Simulation summary

Compound & Symmetry & System & Theory & Remark & Surface energy per unit area [J/m^2] & experiment \\
\hline
rhombohedral InBiSe$_2$ & R$\bar{3}$m & (10$\bar{1}$0) slab, 6.1 Å film & GGA-PBEsol & - & 0.35 & - \\
A15 Mo & - & (001) slab, 3.1 Å film & PET-MAD-S 1.6 (machine-learned potential) & - & 3.07 & Mo (Im-3m): mean surface energy 1.96 J/m² (solid at melting point) \\
tetragonal Y$_2$AuSi$_2$ & P4/mbm & (100) slab, 13.6 Å film & r²SCAN & - & 1.33 & - \\
Au3In & Pmmn & (001) surface, 20.5 Å film & GGA-PBEsol & - & 0.73 & - \\
monoclinic AgInSTe & Cc & (010) slab, 13.0 Å film & DFT-LDA & doubtful: it includes the strain energy of another functional's geometry & 0.44 & - \\
tetragonal Fe$_5$Al$_4$Si & P4/mmm & (101) slab, 11.0 Å film & rMS-RPBEl & doubtful: it includes the strain energy of another functional's geometry & 2.24 & - \\
orthorhombic MoCoNi$_2$ & Cmcm & (001) slab, 4.1 Å film & GGA-PBEsol & - & 2.52 & - \\
W2RuNi2Si4 & P3m1 & (11-20) surface, 5.9 Å film & HSE & doubtful: it includes the strain energy of another functional's geometry & 2.04 & - \\
monoclinic CuSn$_2$As$_3$ & Cc & (010) slab, 6.2 Å film & optPBE-vdW & doubtful: it includes the strain energy of another functional's geometry & 0.66 & - \\
orthorhombic Ti$_2$CoNiSi$_2$ & Pmc2$_1$ & (010) slab, 6.9 Å film & HISS & doubtful: it includes the strain energy of another functional's geometry & 2.86 & - \\
tetragonal CaY$_2$As$_2$ & P4/mbm & (100) slab, 3.9 Å film & r²SCAN & - & 1.44 & - \\
hexagonal MgYbGa$_4$ & P$\bar{6}$m2 & (11$\bar{2}$0) slab, 6.5 Å film & r²SCAN & doubtful: the cells may differ in a second way, such as a distortion that only some of them made, so their differences needn't come from the stated change & 1.00 & - \\
tetragonal La$_5$Cu$_4$Zn & P4/mmm & (110) slab, 5.1 Å film & HSEsol & doubtful: it includes the strain energy of another functional's geometry & 0.88 & - \\
orthorhombic TiTaB$_3$ & Cmcm & (001) slab, 10.7 Å film & GGA-PBEsol & - & 4.04 & - \\
tetragonal Zr$_2$PtGe$_2$ & P4/mbm & (100) slab, 9.8 Å film & GGA-PBEsol & - & 1.82 & - \\
monoclinic Pd$_4$CuSn & C2/m & (010) slab, 17.2 Å film & AM05 & doubtful: it includes the strain energy of another functional's geometry & 1.72 & - \\
monoclinic Ti$_3$MoN$_2$ & C2/m & (100) slab, 12.7 Å film & HSE & doubtful: it includes the strain energy of another functional's geometry & 1.81 & - \\
t-LaNbO$_4$ & - & (101) slab, 9.7 Å film & HSE & - & 0.92 & - \\
tetragonal AgSn$_4$Sb$_5$ & I4/mmm & (001) slab, 15.0 Å film & SOGGA & doubtful: it includes the strain energy of another functional's geometry & 0.37 & - \\
BaCu & R-3m & (11-20) surface, 8.7 Å film & SG4 & doubtful: it includes the strain energy of another functional's geometry & 0.57 & - \\
MnFeB3 & Cmcm & (001) surface, 10.3 Å film & GGA-PBEsol & - & 3.05 & - \\
barytocalcite BaCaC2O6 (010) & - & 7.8 Å slab & GGA-PBEsol & - & 0.75 & - \\
trigonal Zr$_4$CSb$_2$As & P$\bar{3}$m1 & (11$\bar{2}$0) slab, 3.6 Å film & PET-OMAD-S (machine-learned potential) & doubtful & 1.28 & - \\
IrIn2O6 & P42/mnm & (001) surface, 4.9 Å film & r²SCAN & - & 1.79 & - \\
monoclinic Y$_3$RhNi & P2$_1$/m & (010) slab, 5.9 Å film & GGA-PBEsol & - & 1.25 & - \\
trigonal CsScGeBr$_6$ & P312 & (11$\bar{2}$0) slab, 3.5 Å film & r²SCAN & - & 0.13 & - \\
cubic BaAgAlH$_6$ & F$\bar{4}$3m & (110) slab, 10.8 Å film & GGA-PBEsol & - & 0.35 & - \\
rhombohedral Ca$_4$Ag$_2$ZnGa & R$\bar{3}$m & (11$\bar{2}$0) slab, 12.8 Å film & WC & doubtful: it includes the strain energy of another functional's geometry & 0.87 & - \\
Ta2VC2 & R-3m & (11-20) surface, 9.2 Å film & HSE & doubtful: it includes the strain energy of another functional's geometry & 3.64 & - \\
Ag3Cu4 & I4/mmm & (100) surface, 4.2 Å film & HSE12s & doubtful: it includes the strain energy of another functional's geometry & 1.06 & - \\
orthorhombic Ta$_3$V$_2$Mo$_3$ & Immm & (010) slab, 11.2 Å film & SevenNet-0 (machine-learned potential) & - & 2.53 & - \\
L21 HfNi$_2$Sn & - & (110) slab, 6.6 Å film & r²SCAN & - & 1.63 & - \\